DFT results

cubic RhPS [No. 198] by RS-DDH -> computed bandgap energy 1.90 eV